{"formula": "BeCd2ZnS4", "sg": "R3m, No. 160", "xc": "PET-MAD-S 1.6 (machine-learned potential)", "volume [Å³/atom]": 21.0}